Computed values

CaZn<sub>2</sub>Cu<sub>4</sub> (space group I4/mmm, no. 139)
functional: DFT (r2SCAN)
mass density: 6.912 g cm⁻³
average nearest-neighbor distance ⟨d<sub>NN</sub>⟩: 2.504 Å
cell length a: 6.405 Å
c-axis lattice parameter: 4.979 Å
average distance from the Zn site to its 10 nearest neighbors: 2.610 Å

Nb<sub>2</sub>Ti<sub>2</sub>GeSi (space group P4mm, no. 99)
functional: DFT (r2SCAN)
mass density: 6.603 g cm⁻³
average nearest-neighbor distance ⟨d<sub>NN</sub>⟩: 2.624 Å
cell length a: 3.627 Å
c-axis lattice parameter: 7.307 Å
average distance from the Nb site to its 5 nearest neighbors: 2.676 Å

TlPS<sub>2</sub>TeSe (space group P1, no. 1)
functional: DFT (r2SCAN)
mass density: 4.687 g cm⁻³
average nearest-neighbor distance ⟨d<sub>NN</sub>⟩: 2.239 Å
cell length a: 5.967 Å
lattice parameter b: 6.214 Å
c-axis lattice parameter: 6.278 Å
average distance from the Tl site to its 4 nearest neighbors: 2.709 Å

Ba<sub>2</sub>SnMnO<sub>6</sub> (space group Fm-3m, no. 225)
functional: DFT (r2SCAN)
remark: not the ground state
mass density: 6.991 g cm⁻³
average nearest-neighbor distance ⟨d<sub>NN</sub>⟩: 2.132 Å
cell length a: 8.027 Å
average distance from the Sn site to its 6 nearest neighbors: 2.075 Å

Ga<sub>3</sub>B<sub>3</sub>As<sub>4</sub>Sb<sub>2</sub> (space group P3m1, no. 156)
functional: DFT (r2SCAN)
mass density: 5.480 g cm⁻³
average nearest-neighbor distance ⟨d<sub>NN</sub>⟩: 2.283 Å
cell length a: 3.806 Å
c-axis lattice parameter: 18.95 Å
average distance from the Ga site to its 4 nearest neighbors: 2.424 Å

Al<sub>7</sub>P<sub>2</sub>Sb<sub>5</sub> (space group R3m, no. 160)
functional: DFT (r2SCAN)
mass density: 3.811 g cm⁻³
average nearest-neighbor distance ⟨d<sub>NN</sub>⟩: 2.540 Å
cell length a: 4.226 Å
c-axis lattice parameter: 72.66 Å
average distance from the Al site to its 4 nearest neighbors: 2.593 Å

ScCuAg (space group I4mm, no. 107)
functional: DFT (r2SCAN)
mass density: 7.164 g cm⁻³
average nearest-neighbor distance ⟨d<sub>NN</sub>⟩: 2.780 Å
cell length a: 3.401 Å
c-axis lattice parameter: 8.671 Å
average distance from the Cu site to its 10 nearest neighbors: 2.812 Å

RbNaCdF<sub>6</sub> (space group P312, no. 149)
functional: DFT (r2SCAN)
mass density: 3.252 g cm⁻³
average nearest-neighbor distance ⟨d<sub>NN</sub>⟩: 2.161 Å
cell length a: 5.799 Å

TaNbSb<sub>2</sub> (space group Pmm2, no. 25)
functional: DFT (r2SCAN)
mass density: 10.13 g cm⁻³
average nearest-neighbor distance ⟨d<sub>NN</sub>⟩: 2.791 Å
cell length a: 3.716 Å
lattice parameter b: 3.717 Å
c-axis lattice parameter: 12.28 Å
average distance from the Sb site to its 6 nearest neighbors: 2.802 Å

K<sub>2</sub>MgTiTe<sub>4</sub> (space group I-42m, no. 121)
functional: hybrid DFT (HSE06)
mass density: 4.003 g cm⁻³
average nearest-neighbor distance ⟨d<sub>NN</sub>⟩: 2.887 Å
cell length a: 8.760 Å
c-axis lattice parameter: 7.144 Å
average distance from the Ti site to its 4 nearest neighbors: 2.624 Å

Zn3AsBr3 (space group Pm, no. 6)
functional: DFT (r2SCAN)
mass density: 4.409 g cm⁻³
average nearest-neighbor distance ⟨d<sub>NN</sub>⟩: 2.434 Å
cell length a: 6.700 Å
lattice parameter b: 4.102 Å
c-axis lattice parameter: 7.001 Å
cell angle beta (conventional cell): 90.64 deg

Nb<sub>6</sub>RhAu (space group Pm-3, no. 200)
functional: DFT (r2SCAN)
mass density: 10.23 g cm⁻³
average nearest-neighbor distance ⟨d<sub>NN</sub>⟩: 2.631 Å
cell length a: 5.181 Å
average distance from the Rh site to its 12 nearest neighbors: 2.886 Å